Computed values

Rb3Eu(BO3)2 (Pnnm, #58) by DFT (r2SCAN) → electron effective mass m* 7.60 mₑ
SrAs2O4 (C2) by r²SCAN+rVV10 → electron effective mass m* 1.70 mₑ